fcc Cu Σ11 (332)[1-10] symmetric tilt grain boundary containing Ti solute (solute coverage of one atom per 1.20 nm²) was studied in PBEsol (remark: the same calculation in r2SCAN missed its lab check), where its minimum segregation energy over all sites, relative to a substitutional site in bulk Cu (negative if bound) equals -0.32 eV.

thiophene adsorbed on amorphous HfO2 with 6.7 OH per nm² (coverage 0.84 per nm², intact) was studied in r2SCAN+rVV10 (remark: not checked against measurements; one small patch, and a learned potential made the glass), where its Ead (negative values indicate attraction to the surface) equals -0.78 eV.

The reaction F* + BuSH → SBu* + HF (BuSH = butanethiol) on TiN(111), with a full layer of F in the places of the next N (0.93 nm² cell, gas at 10 Pa) was studied in transition-state theory on r2SCAN+rVV10 (remark: this method missed its lab check on sticking probabilities), where its log10 of the net rate per site in s⁻¹ at 150 °C, ignoring competing reactions equals -14.1, its log10 of the net rate per site in s⁻¹ at 250 °C, ignoring competing reactions equals -11.7, its log10 of the net rate per site in s⁻¹ at 350 °C, ignoring competing reactions equals -10.1 and its log10 of the net rate per site in s⁻¹ at 450 °C, ignoring competing reactions equals -8.8.

A Si atom (in Cl3Si; bonded to 3 Cl, and to N of the surface) of reacted SiCl4 (split into Cl3Si (on Al and N) and Cl (on Al)) on bare AlN(10-10) surface (surface coverage 1.08 nm⁻²) was studied in r2SCAN ΔSCF on r2SCAN+rVV10 geometries (remark: not checked against measurements; other products may be lower), where its Si 2p3/2 chemical shift referenced to the silicon atom bonded to 4 Cl in the free SiCl4 molecule equals -1.91 eV, its initial-state component of the Si 2p3/2 binding energy shift with respect to Si coordinated by 4 Cl atoms in gaseous SiCl4 equals -0.54 eV and its final-state contribution to the Si 2p3/2 core-level shift relative to Si bonded to 4 Cl in gas-phase SiCl4 equals -1.37 eV.

A Cl atom (bonded to B, and to 2 Ru of the surface) of intact adsorbed BCl3 on Ru(0001)-p(2×2)-O (θ = 1/4, hcp sites) (surface coverage 0.99 nm⁻²) was studied in r2SCAN ΔSCF on r2SCAN+rVV10 geometries (remark: not checked against measurements; at best metastable, as a reacted form is lower), where its Cl 2p3/2 binding energy plus the adsorbate-free surface's work function minus the 2p3/2 binding energy of Cl bonded to B in gaseous BCl3 equals -2.62 eV, its Cl 2p3/2 BE shift, initial-state part (adsorbate-free surface WF added, reference: Cl bonded to B in gas-phase BCl3) equals 0.81 eV and its screening term in ΔEB(Cl 2p3/2) relative to B-bound Cl in BCl3(g), with the adsorbate-free work function φ added to the Fermi-referenced EB equals -3.43 eV.

wurtzite AlN with Zn on 8.33% of the cation sites and Ti on 8.33% of the cation sites ((0001) film at -1% biaxial strain, one quasi-random Al40Zn4Ti4N48 cell) was studied in PBEsol (remark: not checked against measurements), where its static dielectric tensor component ε11 = ε22 at constant strain (3 ∥ c) equals 9.18 and its low-frequency dielectric constant for E ∥ c, clamped cell equals 11.85.

Within RPBE//rev-vdW-DF2, the reaction Ir(acac)2* → Ir(CH3C(O)CC(CH3)O)(acac)* + H* on Ir(111) (acac: acetylacetonate) (remark: this method puts whole depositions too far uphill) is found to have a reaction energy at infinite separation of the adsorbed species of -0.56 eV.

Within r2SCAN+rVV10, single Fe atom on freestanding 1T-ZrS2 monolayer with two S vacancies at nearest sites on opposite faces (at its adsorption site) (remark: this method missed its lab check) is found to have an atom–sheet distance, measured from the sheet's mid-plane of 1.33 Å.

Within HSE06-D3(BJ)//r2SCAN+rVV10, the reaction N-H* + Ru(EtCp)(NC4H4) → N-Ru(EtCp)* + pyrrole (Ru(EtCp)(NC4H4) = (ethylcyclopentadienyl)(pyrrolyl)ruthenium) at a full inhibitor layer of acetic acid (bound by AcOH + NH2* → C2H3O2* + NH3; 4.3 per nm²), less one molecule per cell, on a-Si3N4 with an areal density of 4.3 per nm² for NH2 and 4.3 per nm² for NH (lateral cell area: 1.16 nm²) (remark: not checked against measurements; its edge-sharing tetrahedra may be unusually reactive; one patch of a glass that a learned potential made; the slab has a lower form) is found to have a TS energy relative to separated reactants of 1.16 eV, a barrier height measured from the adsorbed state of 2.23 eV, a shift of the transition-state energy by the inhibitor, inhibited less uninhibited surface, each at its best site of 0.91 eV, a final-state energy with products adsorbed, relative to reactants at infinite separation of 1.00 eV and a net reaction energy with reactants and products at infinite separation of 2.02 eV.

Within HSE06//r2SCAN+rVV10, SiO2(0001) (α-quartz, initially bare, Si-O-Si terminated) after O → 2 F substitution at 4.9 sites/nm² (lateral cell area of 1.44 nm²) (remark: a rebuilt layer, which a real surface needn't reach) is found to have a valence band maximum of the slab's upper half relative to vacuum of -10.50 eV and a LUMO level of the upper half of the slab relative to vacuum of -1.87 eV.

A Si atom (in C3H9Si; bonded to 3 C, and to Si of the surface) of the adsorbed product of the step Si-H* + SiMe3(NMe2) → Si-SiMe3* + HNMe2 on (100)-oriented Si0.5Ge0.5 in the 2×1 dimer reconstruction with one chemisorbed H at every dimer atom (surface coverage 0.82 nm⁻²) was studied in r2SCAN on r2SCAN+rVV10 geometries (remark: one random arrangement of the alloy; the product may have lower forms), where its Bader effective charge of silicon in the ground state equals 2.38 e, its Bader atomic charge q(Si) in the core-hole final state, hole charge counted equals 1.00 e and its adsorbate's uptake of Bader electrons in response to core ionisation (overstates the charge transfer) equals 1.04.

Within r2SCAN, an O atom (bonded to 2 In and 1 Ga; 3.26 Å from the defect) at an O vacancy holding one H (charge -1; as H on metal; the missing O was bonded to 3 In; nearest metals In at 1.6 Å, In at 1.9 Å, In at 2.1 Å, Zn at 3.0 Å and Zn at 3.3 Å) in low-density non-crystalline InGaZnO4 (mass density 4.75 g/cm³) (remark: not checked against measurements; a learned potential made the glass; it may ionize in a larger cell; metals trap two of the electrons, and in HSE06 such forms are almost never as stable as charge +1; without the cell's charged background, about 0.2 eV higher per unit of positive charge; with the core hole its sign may differ) is found to have a ΔEB(O 1s, initial state) with respect to the pristine-film O average of -0.89 eV and an initial-state ΔBE(O 1s) vs. the same atom without the defect of -0.25 eV.